First-principles data

## CdHg₃S₄ (P4̄3m, No. 215)
PBEsol results
remark: doubtful: two programs disagree under PBEsol
enthalpy of formation: -0.3 eV/atom

## TiMnIrCu (P42/mmc)
r2SCAN results
remark: doubtful
enthalpy of formation: -0.5 eV/atom

## AgLuSSe (C2/m, No. 12)
AM05 results
remark: doubtful: it includes the strain energy of another functional's geometry
enthalpy of formation: -1.2 eV/atom

## Ba2MgCd4Al3 (P-4m2)
optPBE-vdW results
enthalpy of formation: -0.3 eV/atom

## HgMoO₄ (I4₁/a, No. 88)
r²SCAN+rVV10 results
enthalpy of formation: -1.6 eV/atom

## RbCaVI2Cl4 (C2), spins ferromagnetic
WC results
remark: doubtful: it includes the strain energy of another functional's geometry
enthalpy of formation: -1.9 eV/atom

## Ta8Sn (I4/mmm)
vdW-DF-cx results
remark: doubtful: it includes the strain energy of another functional's geometry
enthalpy of formation: 0.0 eV/atom

## LaCr2Ga2 (I4/mmm)
r2SCAN results
remark: doubtful: it includes the strain energy of another functional's geometry
enthalpy of formation: -0.2 eV/atom